First-principles data

MACE-MPA-0 (machine-learned potential) run on MnSnO4 in Cmmm finished: arithmetic mean of the Voigt and Reuss shear moduli = 84.68 GPa, Young's modulus E in the Hill approximation = 216.8 GPa
PET-OMat-S (machine-learned potential) run on Pd5CoGe3 in No. 38 finished: arithmetic mean of the Voigt and Reuss shear moduli = 39.91 GPa, Young's modulus E in the Hill approximation = 110.1 GPa, ν_VRH = 0.379, speed of sound (longitudinal, polycrystalline) = 4.525 km s⁻¹, polycrystalline shear wave velocity = 1.994 km s⁻¹, Θ_D (elastic) = 272.6 K
SevenNet-l3i5 (machine-learned potential) run on CuZnSe2 in No. 26 finished: arithmetic mean of the Voigt and Reuss shear moduli = 13.48 GPa, Young's modulus E in the Hill approximation = 37.79 GPa
PBEsol run on half-Heusler ScPdSb in F-43m finished: arithmetic mean of the Voigt and Reuss shear moduli = 50.99 GPa, Young's modulus E in the Hill approximation = 132.7 GPa, single-crystal elastic constant C11 = 164.3 GPa, single-crystal elastic constant C12 = 84.88 GPa, single-crystal elastic constant C44 = 60.27 GPa
MACE-MPA-0 (machine-learned potential) run on CoAg in No. 129 finished: arithmetic mean of the Voigt and Reuss shear moduli = 39.75 GPa, Young's modulus E in the Hill approximation = 106.3 GPa, single-crystal elastic constant C11 = 180.9 GPa, single-crystal elastic constant C12 = 56.70 GPa, single-crystal elastic constant C13 = 94.65 GPa, single-crystal elastic constant C33 = 127.1 GPa
PET-OMAD-S+D3(BJ) (machine-learned potential) run on ordered AlTe0.25Se0.25S0.5 in No. 156 finished: arithmetic mean of the Voigt and Reuss shear moduli = 20.02 GPa, Young's modulus E in the Hill approximation = 50.68 GPa, single-crystal elastic constant C11 = 87.68 GPa, single-crystal elastic constant C12 = 24.23 GPa, single-crystal elastic constant C13 = 16.20 GPa, single-crystal elastic constant C33 = 49.90 GPa
PBEsol run on ScAl3O6 in No. 148 finished: arithmetic mean of the Voigt and Reuss shear moduli = 115.8 GPa, Young's modulus E in the Hill approximation = 288.0 GPa, single-crystal elastic constant C11 = 420.4 GPa, single-crystal elastic constant C12 = 128.1 GPa, single-crystal elastic constant C13 = 74.88 GPa
PET-OMAD-S (machine-learned potential) run on Hf6NbC4N3 in No. 160 finished: arithmetic mean of the Voigt and Reuss shear moduli = 161.0 GPa, Young's modulus E in the Hill approximation = 396.8 GPa, single-crystal elastic constant C11 = 449.5 GPa, single-crystal elastic constant C12 = 130.5 GPa, single-crystal elastic constant C13 = 160.8 GPa, single-crystal elastic constant C33 = 417.9 GPa